crystal  symmetry  theory  remark  ΔHf [eV per atom]  expt.
cubic Pt-Cu-Hg compound Pt2CuHg  Fm-3m, #225  DFT (r2SCAN)  doubtful: it includes the strain energy of another functional's geometry  -0.01  -
Lu3Ni7B2  P63/mmc  DFT (PBE)  -  -0.56  -
orthorhombic Al-Cu compound AlCu  Pmmn, #59  DFT (PBEsol)  -  -0.15  AlCu (η2, C2/m): formation enthalpy -39.9 kJ/mol
cubic Co-Rh-Al compound Co3RhAl4  Im-3m, #229  RPBE  doubtful: it includes the strain energy of another functional's geometry  -0.65  -
monoclinic MoTi2Se6 (molybdenum titanium selenide)  C2/m, #12  r2SCAN+rVV10  -  -1.01  -
Hf2N2S  P63/mmc  PET-MAD-S 1.6 (machine-learned potential)  -  -2.03  -
monoclinic PbMg3Se2Te2  Cm, #8  DFT (PBEsol)  -  -0.80  -
trigonal CaBe2As2 (calcium beryllium arsenide)  P-3m1, #164  MACE-MPA-0 (machine-learned potential)  -  -0.63  -